Computed values

formula, symmetry, theory, result
Sr₅W₃O₁₄, Cc, "py-sc-fermi, on r2SCAN's energies with HSE06's band edges", "log10 of the free electrons per cm³ at 300 K 9.1; Fermi level at 300 K, below the conduction-band bottom 0.65 eV"
BaCaGe, Pnma, "py-sc-fermi, on r2SCAN's energies with HSE06's band edges", "log10 of the free electrons per cm³ at 300 K 20.1; Fermi level at 300 K, below the conduction-band bottom -0.25 eV; log10 of the dissolved donor atoms per cm³ 20.1"